Calculated properties

According to GW (G0W0@PBEsol), GeSiO4 (space group C2) (at 6 GPa) has a calculated band-gap energy of 7.24 eV.
According to HSE06@PBE, a free-standing 2D crystal of ZnCl<sub>2</sub> (biaxially strained in plane by -2%) has a calculated band-gap energy of 6.06 eV.
At the HSE06@PBE level, Ag4BN2Cl (space group P4/mmm) (remark: doubtful: the step to a band edge, which was taken from another method's bands, may not hold here) shows a calculated band-gap energy of 1.15 eV.
At the revPBE+D3(BJ) level, chalcopyrite AgInSe<sub>2</sub> (space group I-42d, #122) (under 1.5 GPa) (remark: doubtful: so small a gap may close between the k-points) shows a calculated band-gap energy of 0.07 eV. Measurements on AgInSe2 (chalcopyrite, I-42d) at ambient pressure find a band gap of 1.25 eV.